Simulation summary

La₃Pd₄ (Cmcm) by r²SCAN -> reflectivity for light of wavelength 450 nm 41 %, reflectivity for light of wavelength 550 nm 43 %, reflectivity for light of wavelength 633 nm 51 %, reflectivity for light of wavelength 650 nm 51 %
Y₃MgCuAu₂In₂ (Amm2) by r²SCAN -> reflectivity for light of wavelength 450 nm 51 %, reflectivity for light of wavelength 550 nm 54 %, reflectivity for light of wavelength 633 nm 59 %, reflectivity for light of wavelength 650 nm 60 %
Ni3Ir (C2/m) by r²SCAN -> reflectivity for light of wavelength 450 nm 70 %, reflectivity for light of wavelength 550 nm 68 %, reflectivity for light of wavelength 633 nm 70 %, reflectivity for light of wavelength 650 nm 71 %
Ba3MgZn2 (P4/mmm) by r²SCAN -> reflectivity for light of wavelength 450 nm 59 %, reflectivity for light of wavelength 550 nm 58 %, reflectivity for light of wavelength 633 nm 53 %, reflectivity for light of wavelength 650 nm 52 %
LaYRu (I4mm) by r²SCAN+rVV10 -> reflectivity for light of wavelength 450 nm 50 %, reflectivity for light of wavelength 550 nm 51 %, reflectivity for light of wavelength 633 nm 52 %, reflectivity for light of wavelength 650 nm 52 %
CaY₃In₄ (R3̄m) by r²SCAN -> reflectivity for light of wavelength 450 nm 65 %, reflectivity for light of wavelength 550 nm 61 %, reflectivity for light of wavelength 633 nm 58 %, reflectivity for light of wavelength 650 nm 58 %
Ba₂CuGa₅ (Cmcm) by r²SCAN -> reflectivity for light of wavelength 450 nm 52 %, reflectivity for light of wavelength 550 nm 51 %, reflectivity for light of wavelength 633 nm 54 %, reflectivity for light of wavelength 650 nm 54 %
HfTi₃In₂C₂ (P3m1) by r²SCAN -> reflectivity for light of wavelength 450 nm 47 %, reflectivity for light of wavelength 550 nm 52 %, reflectivity for light of wavelength 633 nm 52 %, reflectivity for light of wavelength 650 nm 51 %